When the aqueous Si(OH)$_{2}$F-OSi(OH)$_{3}$ + HF reaction (Si–O cleavage, SiO$_{2}$ cluster model) (6 further explicit waters, etchant at 1 mol/L, an alternative to the lowest path found, associative path) is calculated with PBE0-D3(BJ)/SMD//B3LYP-D4 (remark: this method missed its lab check), the Gibbs energy barrier at 25 °C (largest rise from the reactants or any minimum reached first) is 36.5 kJ/mol.
We ran r2SCAN-D4/SMD//B3LYP-D4 on the aqueous oxidation of the Si-Ge bond of SiF3-Ge(SiH3)3 (a cluster model of SiGe) by peracetic acid (3 further explicit waters, etchant at 1 mol/L, multistep oxidation) (remark: this method missed its lab check; ωB97M-V's barriers for Ge and SiGe are far above those from measured etch rates) and found that its Gibbs energy barrier at 25 °C (largest rise from the reactants or any minimum reached first) is 34.5 kJ/mol and its log10 of the Eyring rate per bond in s⁻¹ (25 °C, 1 mol/L of etchant) is 6.8.
We ran r2SCAN-D4/SMD//B3LYP-D4 on aqueous-phase Si–O bond scission in the SiO$_{2}$ cluster model Si(OSiH$_{3}$)(OH)$_{2}$-OH by HF in the presence of HCl (3 further explicit waters, etchant at 1 mol/L, its parts already together, a second alternative to the lowest path found, associative path) (remark: this method missed its lab check) and found that its Gibbs energy barrier at 25 °C (largest rise from the reactants or any minimum reached first) is 55.3 kJ/mol.
When the aqueous GeH(SiH$_{3}$)$_{2}$-OH + H$_{3}$PO$_{4}$ reaction (Ge–O cleavage, SiGe cluster model) (3 further explicit waters, etchant at 1 mol/L, an alternative to the lowest path found, associative path) is calculated with ωB97M-V/C-PCM//B3LYP-D4 (remark: this method missed its lab check), the Gibbs energy barrier at 25 °C (largest rise from the reactants or any minimum reached first) is 65.7 kJ/mol.
When the aqueous ScCl$_{2}$(H$_{2}$O)-NHSc(OH)$_{2}$(H$_{2}$O) + HF$_{2}$⁻ reaction (Sc–N cleavage, ScN cluster model) (3 further explicit waters, etchant at 1 mol/L, a path on which the metal first binds the new group) is calculated with r2SCAN-D4/SMD//B3LYP-D4 (remark: this method missed its lab check; rough, as its top isn't a saddle; the metal has fewer neighbors than in many solids, so may react far more easily than its film; the metal may hold too few waters; ωB97M-V's barriers on metals are below measured ones; forms with a further bridge, which can be much lower, were left out), the Gibbs energy barrier at 25 °C (largest rise from the reactants or any minimum reached first) is 51.0 kJ/mol and the log10 of the Eyring rate per bond in s⁻¹ (25 °C, 1 mol/L of etchant) is 3.9.
When the aqueous cleavage of the Si-Si bond of SiH3-SiH3 (a cluster model of silicon) by HF (1 further explicit water, etchant at 1 mol/L, direct path with no adduct) is calculated with PBE0-D3(BJ)/SMD//B3LYP-D4 (remark: this method missed its lab check; a structure keeps a stray imaginary mode), the Gibbs energy barrier at 25 °C (largest rise from the reactants or any minimum reached first) is 149.0 kJ/mol and the log10 of the Eyring rate per bond in s⁻¹ (25 °C, 1 mol/L of etchant) is -13.3.
When SiF$_{3}$-SiF$_{3}$ as a silicon cluster model, Si-Si bond oxidized by H$_{2}$O$_{2}$(aq) (3 further explicit waters, etchant at 1 mol/L, multistep oxidation) is calculated with PBE0-D3(BJ)/SMD//B3LYP-D4 (remark: this method missed its lab check), the Gibbs energy barrier at 25 °C (largest rise from the reactants or any minimum reached first) is 27.3 kJ/mol and the log10 of the Eyring rate per bond in s⁻¹ (25 °C, 1 mol/L of etchant) is 8.0.
When the cleavage of the Si–Ge bond by aqueous F⁻ in the Si(GeH$_{3}$)(OH)$_{2}$-GeH$_{3}$ cluster model of SiGe (1 further explicit water, etchant at 1 mol/L, associative path) is calculated with LC-ωPBE-D3(BJ)/SMD//B3LYP-D4 (remark: this method missed its lab check; with so few waters the barrier may be far off; ωB97M-V's barriers for Ge and SiGe are far above those from measured etch rates), the Gibbs energy barrier at 25 °C (largest rise from the reactants or any minimum reached first) is 23.9 kJ/mol and the log10 of the Eyring rate per bond in s⁻¹ (25 °C, 1 mol/L of etchant) is 8.6.
When the aqueous cleavage of the Si-C bond of Si(OSiH3)2(OH)-CH3 (a cluster model of a low-k organosilicate) by two HF (3 further explicit waters, etchant at 1 mol/L, its parts already together, associative path) is calculated with PBE0-D3(BJ)/SMD//B3LYP-D4 (remark: this method missed its lab check), the Gibbs energy barrier at 25 °C (largest rise from the reactants or any minimum reached first) is 173.8 kJ/mol and the log10 of the Eyring rate per bond in s⁻¹ (25 °C, 1 mol/L of preassociated etchant) is -17.7.
When the aqueous GeH$_{2}$(OH)-SeGeH$_{3}$ + HCl reaction (Ge–Se cleavage, GeSe cluster model) (3 further explicit waters, etchant at 1 mol/L, its parts already together, associative path) is calculated with ωB97M-V/C-PCM//B3LYP-D4 (remark: this method missed its lab check), the Gibbs energy barrier at 25 °C (largest rise from the reactants or any minimum reached first) is 67.5 kJ/mol and the log10 of the Eyring rate per bond in s⁻¹ (25 °C, 1 mol/L of preassociated etchant) is 1.0.
When oxidation of the Si-H bond of SiH$_{2}$(SiH$_{3}$)-H by H$_{2}$O$_{2}$ in NH$_{3}$-containing aqueous solution, SiH$_{2}$(SiH$_{3}$)-H modelling Si (3 further explicit waters, etchant at 1 mol/L, its parts already together, multistep oxidation) is calculated with DLPNO-CCSD(T)/CBS//B3LYP-D4 plus ωB97M-V/SMD solvation (remark: this method missed its lab check), the Gibbs energy barrier at 25 °C (largest rise from the reactants or any minimum reached first) is 104.8 kJ/mol and the log10 of the Eyring rate per bond in s⁻¹ (25 °C, 1 mol/L of preassociated etchant) is -5.6.
We ran r2SCAN-D4/SMD//B3LYP-D4 on the aqueous oxidation of the Si-H bond of Si(OSiH3)2(SiH3)-H (a cluster model of silicon's native oxide) by peracetic acid with HF (3 further explicit waters, etchant at 1 mol/L, its parts already together, multistep oxidation) (remark: this method missed its lab check) and found that its Gibbs energy barrier at 25 °C (largest rise from the reactants or any minimum reached first) is 57.9 kJ/mol and its log10 of the Eyring rate per bond in s⁻¹ (25 °C, 1 mol/L of preassociated etchant) is 2.7.
When the aqueous cleavage of the Si-Si bond of Si(OSiH3)(SiH3)(OH)-SiH3 (a cluster model of silicon with oxygen) by F⁻ (3 further explicit waters, etchant at 1 mol/L, associative path) is calculated with ωB97M-V/C-PCM//B3LYP-D4 (remark: this method missed its lab check), the Gibbs energy barrier at 25 °C (largest rise from the reactants or any minimum reached first) is 32.8 kJ/mol and the log10 of the Eyring rate per bond in s⁻¹ (25 °C, 1 mol/L of etchant) is 7.1.
When the cleavage of the In–O bond by aqueous F⁻ in the In(OH)$_{2}$(H$_{2}$O)-OIn(OH)$_{2}$(H$_{2}$O) cluster model of In$_{2}$O$_{3}$ (3 further explicit waters, etchant at 1 mol/L, a path on which the metal first binds the new group) is calculated with LC-ωPBE-D3(BJ)/SMD//B3LYP-D4 (remark: this method missed its lab check; the metal has fewer neighbors than in many solids, so may react far more easily than its film; the metal may hold too few waters; ωB97M-V's barriers on metals are below measured ones; forms with a further bridge, which can be much lower, were left out), the Gibbs energy barrier at 25 °C (largest rise from the reactants or any minimum reached first) is 35.8 kJ/mol and the log10 of the Eyring rate per bond in s⁻¹ (25 °C, 1 mol/L of etchant) is 6.5.
When Zr-O bond breaking by H$_{2}$O$_{2}$(aq), without O-O scission, in ZrO$_{2}$ modeled as a Zr(OH)F$_{2}$-OZr(OH)$_{3}$ cluster (3 further explicit waters, etchant at 1 mol/L, a path on which the metal first binds the new group) is calculated with r2SCAN-D4/SMD//B3LYP-D4 (remark: this method missed its lab check; the metal has fewer neighbors than in many solids, so may react far more easily than its film; the metal may hold too few waters; ωB97M-V's barriers on metals are below measured ones; forms with a further bridge, which can be much lower, were left out), the Gibbs energy barrier at 25 °C (largest rise from the reactants or any minimum reached first) is 57.5 kJ/mol and the log10 of the Eyring rate per bond in s⁻¹ (25 °C, 1 mol/L of etchant) is 2.7.
We ran r2SCAN-D4/SMD//B3LYP-D4 on the attack of HF$_{2}$⁻, accompanied by NH$_{4}$⁺, that cleaves the W–O bond of WO$_{2}$(OH)-OWO$_{2}$OH (a molecular model of WO$_{3}$) in water (3 further explicit waters, etchant at 1 mol/L, its parts already together, a path on which the metal first binds the new group) (remark: this method missed its lab check; the vibrations don't confirm a saddle; the metal has fewer neighbors than in many solids, so may react far more easily than its film; the metal may hold too few waters; ωB97M-V's barriers on metals are below measured ones; forms with a further bridge, which can be much lower, were left out) and found that its Gibbs energy barrier at 25 °C (largest rise from the reactants or any minimum reached first) is 53.4 kJ/mol and its log10 of the Eyring rate per bond in s⁻¹ (25 °C, 1 mol/L of preassociated etchant) is 3.4.